Within r2SCAN, As substituting for Te (site 3 of 4) in MgCd5Se2Te4 [P3m1] (1 in 12) is found to have a lattice constant a of 4.488 Å, a lattice constant c of 22.23 Å, a mean distance from the doped site to its 4 nearest neighbours of 2.545 Å and a change in volume per atom of -1.488 %.
monoclinic Bi3InSe6 [No. 11] was studied in PBEsol, where its lattice constant a equals 11.80 Å, its lattice constant b equals 4.134 Å, its lattice constant c equals 12.54 Å, its density equals 6.753 g/cm³, its mean distance to the nearest neighbour equals 2.705 Å and its β of the conventional cell equals 102.2 °.